When C1 Mn2 (Pnnm, #58) (+0.8% strain applied along the [010] axis) is calculated with SCAN, the calculated E_gap is 0.0 eV.
We ran PBE0-1/3 on Hg1 Mg2 S1 Se3 Zn1 (Cm, #8) (pressure: 3 GPa) and found that its calculated E_gap is 3.6 eV.
We ran HSE06 on Bi2 Sb1 Te3 (P-3m1, #164) and found that its calculated E_gap is 0.0 eV.
When C6H8O4 (P1, #1) (pressure: 2 GPa) is calculated with HSE06+D3, the calculated E_gap is 4.5 eV.
When Ni1 Rh1 Ti4 (P4/mmm, #123) ((001) biaxial strain, ε = -1%) is calculated with r2SCAN-L, the calculated E_gap is 0.0 eV.
We ran MN12-SX on C4H8N2O4 (C2/m, #12) (pressure: 6 GPa) and found that its calculated E_gap is 4.6 eV.
We ran r²SCAN on PdNi8CuSn2 (P3m1) and found that its calculated E_gap is 0.0 eV.
When Hg1 Mg2 S4 Zn1 (P3m1, #156) is calculated with HSE06, the calculated E_gap is 2.2 eV.
We ran r2SCAN+D3(BJ) on Hf1 Se6 Ti2 (P-31m, #162) (33% unlike-species pairs, P-31m ordering) and found that its calculated E_gap is 0.0 eV.
When Fe3 Mn3 Pt2 (R-3m, #166) (pressure: 3 GPa) is calculated with HISS (remark: not the ground state), the calculated E_gap is 0.0 eV.
When RhCu4Al5 (C2/m) (+3% biaxial strain in the (010) plane) is calculated with r²SCAN, the calculated E_gap is 0.0 eV.
When Cu2 Hg1 Si1 Te4 (Pmn21, #31) is calculated with PBEsol (remark: doubtful: the gap is so narrow that the bands may be crossed or inverted), the calculated E_gap is 0.1 eV.
When Al1 Na1 Se2 (I-42d, #122) (-0.8% strain applied along the [110] axis) is calculated with r²SCAN, the calculated E_gap is 3.4 eV.
We ran r2SCAN+rVV10 on Nb1 Se10 Sn2 Zr2 (P3m1, #156) and found that its calculated E_gap is 0.0 eV.
When Ge1 Ir2 Si1 Zr1 (I4mm, #107) (uniaxial ε_[001] = -4.5%, ε_⊥ = 0) is calculated with SOGGA11, the calculated E_gap is 0.0 eV.
We ran AM05 on Cd1 Cl12 Cs4 Sc2 (R-3m, #166) ([11-20], [1-100] shear strain component = +2.25%) and found that its calculated E_gap is 3.5 eV.
We ran r2SCAN-L on Al4 Ga4 S1 Se7 (P3m1, #156) (pressure: 4.5 GPa) and found that its calculated E_gap is 1.0 eV.
We ran LC-ωPBE on As2 Ge1 O8 Pb1 (C2/m, #12) and found that its calculated E_gap is 10.1 eV.
When Cs2 I5 Sc1 (P4/mmm, #123) is calculated with HSE12s, the calculated E_gap is 3.2 eV.
When Al1 As4 In3 (Cm, #8) is calculated with HSE06@PBE, the calculated E_gap is 0.8 eV.
We ran r²SCAN on O12 Se3 W1 (C2, #5) and found that its calculated E_gap is 0.4 eV.
When Ir4 Nb3 Ru5 (Pmmm, #47) is calculated with MS1, the calculated E_gap is 0.0 eV.
We ran PBEsol on Al1 In2 N3 (P-3m1, #164) and found that its calculated E_gap is 1.2 eV.
We ran GW (G0W0@PBE) on HBr phase III (Cmc21) (-2.4% biaxial strain in the (001) plane) and found that its calculated E_gap is 7.1 eV.
We ran rev-vdW-DF2 on Ga2B2N3P (P3m1) and found that its calculated E_gap is 0.0 eV.
When C18H12N4 (P-1, #2) is calculated with r2SCAN+D3(BJ)-ATM, the calculated E_gap is 1.7 eV.
We ran r2SCAN+rVV10 on Ge1 H2 Sr3 (Cmcm, #63) (in the Sr3PbH2 lattice) and found that its calculated E_gap is 0.4 eV.
We ran LDA on Pt2 S2 Se1 Te1 (P21/m, #11) (pressure: 2 GPa) and found that its calculated E_gap is 0.0 eV.
When Fe5 Ni1 Pt4 (Pmmm, #47) ((001) biaxial strain, ε = +2.4%) is calculated with HSE06, the calculated E_gap is 0.0 eV.
We ran PBEsol on Cd3 Mg2 S3 Se2 (Imm2, #44) (+0.5% strain applied along the [001] axis) and found that its calculated E_gap is 1.3 eV.
We ran HSE06 on Ca2 Se4 Ti1 (Cmmm, #65) and found that its calculated E_gap is 1.2 eV.
When Ge1 Se1 Sn1 Te1 (R3m, #160) ((10-10) biaxial strain, ε = +2%) is calculated with HSE06, the calculated E_gap is 0.5 eV.